{"compound": "Y2H2ClI3", "space_group": "P3m1", "system": "neutral Y vacancy (site 1 of 2), 32-atom simulation cell", "method": "DFT-LDA", "remark": "doubtful: the moment doesn't fit the electron count, so bands are partly filled on this k-mesh", "net spin moment of the cell [μB]": 2.538, "largest spin moment on one atom [μB]": 0.281}
{"compound": "Ca6ZrSe8", "space_group": "Fm-3m", "system": "neutral Ca interstitial, 30-atom cell", "method": "DFT (r2SCAN)", "remark": "doubtful: the moment doesn't fit the electron count, so bands are partly filled on this k-mesh", "net spin moment of the cell [μB]": 1.678, "largest spin moment on one atom [μB]": 0.685}
{"compound": "H2VSeO5", "space_group": "P-1", "system": "Sb atom occupying a Se lattice site, 1/4 substitution", "method": "r2SCAN+D3(BJ)", "net spin moment of the cell [μB]": 3, "largest spin moment on one atom [μB]": 1.026}
{"compound": "CaBiO3", "space_group": "R3", "system": "Na atom occupying a Ca lattice site (site 2 of 2), x_Na = 12.5%", "method": "PBEsol+D3(BJ)", "net spin moment of the cell [μB]": 0.976, "largest spin moment on one atom [μB]": 0.060}
{"compound": "CaMg8Y3", "space_group": "P3m1", "system": "Ti atom occupying an Y lattice site (next to 3 Ca, 12 Mg and 1 Y), 1/9 substitution", "method": "hybrid DFT (HSE06)", "remark": "doubtful", "net spin moment of the cell [μB]": 2.82}
{"compound": "Mg2BeCdS4", "space_group": "R3m", "system": "Mn atom occupying a Cd lattice site (site 1 of 2), 1/6 substitution", "method": "DFT (r2SCAN)", "net spin moment of the cell [μB]": 5, "largest spin moment on one atom [μB]": 4.293}
{"compound": "TaNb2MoS8", "space_group": "P-6m2", "system": "Sb atom occupying a Ta lattice site, 1/4 substitution", "method": "HSE06+D3(BJ)", "remark": "doubtful", "net spin moment of the cell [μB]": 7.74}
{"compound": "Sr8Bi4OF2", "space_group": "I4/mmm", "system": "Sn atom occupying a Bi lattice site (14-fold site), 1/8 substitution", "method": "r2SCAN+D3(BJ)", "remark": "doubtful: the moment doesn't fit the electron count, so bands are partly filled on this k-mesh", "net spin moment of the cell [μB]": 0.546, "largest spin moment on one atom [μB]": 0.171}
{"compound": "InGaAl4As6", "space_group": "P3m1", "system": "neutral As vacancy (site 3 of 6), 48-atom cell", "method": "DFT (r2SCAN)", "remark": "doubtful: the moment doesn't fit the electron count, so bands are partly filled on this k-mesh", "net spin moment of the cell [μB]": 0.778, "largest spin moment on one atom [μB]": 0.085}
{"compound": "Ca2SnO4", "space_group": "Pbam", "system": "Y atom occupying a Sn lattice site, 1/4 substitution", "method": "DFT (r2SCAN)", "net spin moment of the cell [μB]": 1, "largest spin moment on one atom [μB]": 0.336}
{"compound": "Zr2IrCo3", "space_group": "R-3m", "system": "neutral Ir vacancy, 24-atom simulation cell", "method": "DFT (PBEsol)", "remark": "doubtful", "net spin moment of the cell [μB]": 0.076, "largest spin moment on one atom [μB]": 0.015, "spin polarisation near the Fermi level [%]": -8.06}
{"compound": "In2Ga2S3Se", "space_group": "R3m", "system": "neutral In vacancy (site 2 of 2), 32-atom cell", "method": "r2SCAN+D4", "remark": "doubtful: the moment doesn't fit the electron count, so bands are partly filled on this k-mesh", "net spin moment of the cell [μB]": 0.895, "largest spin moment on one atom [μB]": 0.205}
{"compound": "Pu4SeS3", "space_group": "Pm-3m", "system": "neutral Se vacancy, 32-atom simulation cell", "method": "HSEsol", "net spin moment of the cell [μB]": 96.02, "largest spin moment on one atom [μB]": 5.195}
{"compound": "AgIF6", "space_group": "Fm-3m", "system": "Pt atom occupying an Ag lattice site, 1/4 substitution", "method": "DFT (PBEsol)", "remark": "doubtful", "net spin moment of the cell [μB]": 0.378, "largest spin moment on one atom [μB]": 0.035}
{"compound": "rinneite (K3NaFeCl6)", "system": "Sr atom occupying a K lattice site, 1/12 substitution", "method": "hybrid DFT (HSE06)", "net spin moment of the cell [μB]": 15, "largest spin moment on one atom [μB]": 3.686}
{"compound": "Ba2MgB2S6", "space_group": "C2/m", "system": "neutral B vacancy, 33-atom simulation cell", "method": "r2SCAN+D4", "net spin moment of the cell [μB]": 1, "largest spin moment on one atom [μB]": 0.209}